lutetium pyrogermanate (space group No. 92); r²SCAN; r2SCAN-calculated gap in the absence of spin-orbit effects: 4.41 eV
Ti-Al-Sn compound Ti₁₂AlSn₃ (space group No. 47); r²SCAN; E_f: -0.3 eV/atom
KV(SO₄)₂ (space group No. 12); r2SCAN with spin–orbit coupling; MAE per unit volume: 0.018 MJ/m³; E_MCA: 0.019 meV per magnetic atom
strontium protactinium oxide (SrPa₉O₂₀) (space group No. 2); r²SCAN; net spin moment μ_S from a spin-orbit calculation: 5.75 μB per formula unit